| formula | space group | functional | result |
|---|---|---|---|
| Ba₃SbBO₃ | #194 | HSE06 | theoretical minimum direct band gap 2.43 eV; theoretical SOC-corrected band gap 2.29 eV |
| BeCd₂CaTe₄ | #82 | HSE06 | theoretical minimum direct band gap 2.37 eV |
| BeZnMgTe₃ | #9 | HSE06 | theoretical minimum direct band gap 3.12 eV; theoretical SOC-corrected band gap 2.77 eV |
| NiAs2O6 | P-31m | HSE06 | theoretical minimum direct band gap 5.00 eV; theoretical SOC-corrected band gap 4.61 eV |
| GaAg₂O₃ | #12 | r²SCAN | theoretical minimum direct band gap 0.84 eV |
| ScAlB₂O₆ | #148 | HSE06 | theoretical minimum direct band gap 6.75 eV |
| K2PdSi5S12 | P4/n | HSE06 | theoretical minimum direct band gap 2.65 eV |
| WSiP₃ | #160 | HSE06 | theoretical minimum direct band gap 0.85 eV; theoretical SOC-corrected band gap 0.52 eV |